Calculated properties

HfZrB4 (Pmmm) | r2SCAN+SOC | volume per atom: 10 Å³ per atom
tetragonal lutetium oxide bromide (P4/nmm) | r2SCAN+D3(BJ) | a: 3.745 angstrom | c-axis length: 8.330 angstrom | density ρ: 7.702 g/cm³ | average nearest-neighbor distance ⟨d_NN⟩: 2.487 angstrom | mean interatomic distance between lutetium and its 4 nearest neighbouring atoms: 2.175 angstrom [measured: a = 3.77, c = 8.387 Å]
CuAgPb2N2O2 (Pm) | r2SCAN (remark: without LO-TO splitting) | highest phonon wavenumber at q = 0 (without LO–TO splitting): 666 1/cm
tetragonal GaNaSiO4 (I-4) | MS1 | volume per atom: 14 Å³ per atom
triclinic PdSe2Br6 (P-1), at 3 GPa | HSE06+D3 (remark: doubtful: it relaxed to a cell whose proportions differ from the given one's by over 8%) | calculated direct gap E_g,dir: 2.178 eV
hexagonal PdBaO3 (P6_3mc), -2.4% uniaxial strain along [11-20] | r2SCAN | E(ε) − E(0): 3.134 meV per atom | axial stress under uniaxial loading (tensile positive): -2.841 GPa
hexagonal titanium(III) nitride (P-62m), on the lattice of TiO | TASK | density of states N(E) averaged over approximately E_F ± 0.2 eV: 0.600 states/eV per atom
hexagonal SnLaAl (P6_3/mmc) | OFR2 | volume per atom: 26 Å³ per atom
Ta5Pt (Cmmm), on the lattice of V5Pt | PBEsol | softest optical mode frequency at q = 0 (negative if unstable): 122.4 1/cm
orthorhombic In3Zn3La3Eu2Ca (Imm2) | PET-OMat-S (machine-learned potential) | formation energy per atom: -0.4 eV per atom
orthorhombic ZnCd2MgO4 (Pmm2) | r2SCAN (remark: without LO-TO splitting) | highest phonon wavenumber at q = 0 (without LO–TO splitting): 520 1/cm
merenskyite (palladium ditelluride), +2% uniaxial strain along [11-20] | PBEsol | density of states N(E) averaged over approximately E_F ± 0.2 eV: 0.488 states/eV per atom | average electron speed at the Fermi level: 6.560 10⁵ m/s | E(ε) − E(0): 2.426 meV per atom | axial stress under uniaxial loading (tensile positive): 1.643 GPa
tetragonal ZnPt3V2 (P4/mmm) | r2SCAN+SOC | density of states N(E) averaged over approximately E_F ± 0.4 eV: 0.620 states/eV per atom
half-Heusler NiZrGe (F-43m), +3% biaxial strain in the (001) plane, other dimensions held | DD-RSH-CAM | calculated direct gap E_g,dir: 0.859 eV
tetragonal RuRh2Ta (P4/mmm), on the lattice of TaRh2Ni | r2SCAN | average nearest-neighbor distance ⟨d_NN⟩: 2.667 angstrom | avg. NN distance at the Ru site (12 neighbors): 2.686 angstrom
Cs2Rb2IBr3 (Cm) | r2SCAN | electron effective mass: 0.39 m_e
rhombohedral CuIr3Sr2 (R-3m) | r2SCAN | formation energy per atom: -0.2 eV per atom
monoclinic Ge5Se6 (C2/m) | HSE06 | volume per atom: 23 Å³ per atom
rhombohedral IrLa2Ba (R3m) | HSE06 | volume per atom: 41 Å³ per atom
tetragonal ZnBaGeSi2 (I-4m2) | r2SCAN+SOC | density of states N(E) averaged over approximately E_F ± 0.2 eV: 0.327 states/eV per atom
monoclinic GaInSSe2 (Cc) | PBEsol | G_VRH: 16.62 GPa | Young's modulus E in the Hill approximation: 41.53 GPa | maximum zone-centre phonon frequency ω_max of the modelled cell: 369.8 1/cm | ΔH_mix relative to Ga2SSe2 (Imm2) and In2SSe2 (Imm2): -2.158 meV per atom | isotropic Poisson ratio (VRH): 0.249 | longitudinal sound speed in the polycrystalline material: 3.192 km s⁻¹
rhombohedral TlNaS2 (R-3m) | PBEsol (remark: without LO-TO splitting) | highest phonon wavenumber at q = 0 (without LO–TO splitting): 258 1/cm
LiRbNa2S2 (P4mm) | PBEsol (remark: without LO-TO splitting) | highest phonon wavenumber at q = 0 (without LO–TO splitting): 353 1/cm
Al3BP4 (R3m) | PBE0 | calculated band-gap energy: 2.6 eV